DFT results

Within r2SCAN, monoclinic C3In3Nb2Ti4 [No. 15] is found to have a mean Bader basin volume (Ti) of 10.2 Å³, a mean Bader basin volume (Nb) of 14.6 Å³, a mean Bader basin volume (In) of 24.9 Å³ and a mean Bader basin volume (C) of 12.9 Å³.